Computed values

Within DFT (PBE), CoPtAl2 [Fm-3m, #225] (remark: without LO-TO splitting) is found to have a highest Γ-point phonon frequency of 316 cm^-1.

Within MACE-MPA-0 (machine-learned potential), Cu2SnGeO6 [R3, #146] (remark: without LO-TO splitting) is found to have a highest Γ-point phonon frequency of 588 cm^-1.